Calculated properties

Experiment gives Al0.5In0.5N (alloy, wurtzite, P63mc) an optical gap of 2.56 eV (film, sputtered on sapphire, degenerate n-type 10^20-10^21 cm-3, Burstein-Moss shifted). Calculations on a neutral Al vacancy in InAlN2 [R3m] (28-atom cell) with PBE yield a calculated widest gap near the Fermi level of 0.539 eV and a calculated gap between filled and empty levels of 0.063 eV.

Experiment gives undoped Sb2Se3 (Pnma) a band gap of 1.2 eV (300 K). With LDA, we obtain for substitutional bromine on the selenium site (BrSe) (2-fold site) in orthorhombic Sb<sub>2</sub>Se<sub>3</sub> (antimony selenide) [Pnma, no. 62] (1 of 24 replaced) a calculated widest gap near the Fermi level of 0.770 eV and a calculated gap between filled and empty levels of 0.000 eV.

With HSEsol, we obtain for substitutional aluminum on the silicon site (AlSi) (site 1 of 2) in tetragonal ScSi<sub>2</sub>TaO<sub>8</sub> [I-4m2, no. 119] (25% Al-doped) a calculated widest gap near the Fermi level of 4.205 eV, a calculated gap between filled and empty levels of 0.389 eV, a net spin moment of the cell of 0.998 μB and a largest spin moment on one atom of 0.192 μB.

With B3LYP, we obtain for a neutral O interstitial in ScAlN2 [P3m1] (36-atom cell) a calculated widest gap near the Fermi level of 4.742 eV and a calculated gap between filled and empty levels of 4.742 eV.